Crystal; Symmetry; System; Functional; Remark; Electron affinity [eV]
GeSb₂Se₂Te₂; R3m, rhombohedral; 2D slab, 1 ML; DFT-HSE06; doubtful; 5.1
Bi₂SeTe₂; R3m, rhombohedral; 2D slab, 1 ML; optB88-vdW; doubtful; 5.0